Calculated properties

Q: What does PBEsol give for a bismuth substitutional on tin (Bi_Sn) in Sn2GeTe4 in P-1 (1 in 10)?
A: The ΔE_sub is 0.15 eV.

Q: What does HSE06 give for a sulfur substitutional on nitrogen (S_N) (next to 6 Ti) in Ti5Hf2C2N5 in P-1 (1 in 10)?
A: The ΔE_sub is 2.02 eV.

Task: estimate the PBEsol result for a bismuth substitutional on manganese (Bi_Mn) in Yb2MnSe4 in I4_1/amd (1 in 4) (remark: doubtful).
Answer: ΔE_sub -0.04 eV

Task: estimate the HSE06 result for a chlorine substitutional on oxygen (Cl_O) in ZrTi2PdO in I4/mcm (1 in 6).
Answer: ΔE_sub 5.72 eV

Task: estimate the PBEsol result for a lithium substitutional on copper (Li_Cu) in LaYPdCu in F-43m (1 in 8).
Answer: ΔE_sub 0.30 eV

Task: estimate the rVV10 result for an antimony substitutional on copper (Sb_Cu) in orthorhombic copper germanate (1 in 8) (remark: not the ground state).
Answer: ΔE_sub -0.56 eV

Q: What does PBEsol give for an aluminum substitutional on mercury (Al_Hg) (site 1 of 3) in wattersite CrHg5O6 (1 in 10) (remark: doubtful: two programs disagree under PBEsol)?
A: The ΔE_sub is -5.61 eV.

Q: What does PBEsol give for a silicon substitutional on arsenic (Si_As) (site 1 of 2) in In3PAsSb in Pm (1 in 4)?
A: The ΔE_sub is 1.19 eV.

Q: What does PBEsol give for P substituting for Se (site 5 of 5) in Mg3Cd3Se5Te in P3m1 (1 in 20)?
A: The ΔE_sub is 2.72 eV.

Q: What does HSE06 give for a carbon substitutional on germanium (C_Ge) in double perovskite MgLa2GeO6 (1 in 4) (remark: doubtful: two programs disagree under PBEsol)?
A: The ΔE_sub is 4.41 eV.

Q: What does vdW-DF-cx give for S substituting for O (site 2 of 4) in ScCu4In3O8 in P2/m (1 in 16) (remark: doubtful: it includes the strain energy of another functional's geometry)?
A: The ΔE_sub is 2.45 eV.

Q: What does PBEsol give for P substituting for As in Co4AsSb3 in Pmm2 (1 in 4)?
A: The ΔE_sub is -0.33 eV.

Task: estimate the PBEsol result for an antimony substitutional on phosphorus (Sb_P) (next to 3 Al and 1 In) in InAl5N3P3 in P3m1 (1 in 12).
Answer: ΔE_sub 1.86 eV

Task: estimate the r²SCAN-L result for Sb substituting for Si (site 4 of 5) in Ta3Si5C8 in Pm (1 in 10) (remark: doubtful: it includes the strain energy of another functional's geometry).
Answer: ΔE_sub 1.78 eV

Q: What does OFR2 give for a cadmium substitutional on scandium (Cd_Sc) in NiAs-type scandium monotelluride in P6_3/mmc (1 in 24) (remark: doubtful: it includes the strain energy of another functional's geometry)?
A: The ΔE_sub is 1.92 eV.

Q: What does LDA give for Sn substituting for Ge in CoNiGe4 in Fmmm (1 in 16) (remark: doubtful: it includes the strain energy of another functional's geometry)?
A: The ΔE_sub is 0.46 eV.